Computed values

PET-OMat-S (machine-learned potential) run on TiIrCo6 (P4/mmm, tetragonal), nickel-for-iridium substitution, 1/4 substitution finished: substitution energy = 0.00 eV
LDA run on Sr2PdSn3 (Fmmm, orthorhombic), platinum-for-palladium substitution, 1/4 substitution finished: substitution energy = -0.04 eV